Simulation summary

Ba2ZrPbO6 in Fm-3m, cubic by SevenNet-l3i5 (machine-learned potential) (remark: doubtful: the cell and its end members may not have kept one structure) → mixing energy relative to BaZrO3 and BaPbO3 in the Pm-3m structure -17.21 meV atom⁻¹